Calculations on P substituting for Se (site 3 of 3) in TiMo3S5Se3 [P3m1] (1 in 9) with HSE06+D3(BJ) (remark: doubtful: it includes the strain energy of another functional's geometry) yield an energy of substitution of 1.56 eV.
With r2SCAN+D3(BJ)-ATM, we obtain for the (100) surface of Sr2Pt4Si3 [I-4m2] (4.1 Å film) a density of states N(E) averaged over approximately E_F ± 0.2 eV of 0.468 states/eV per atom.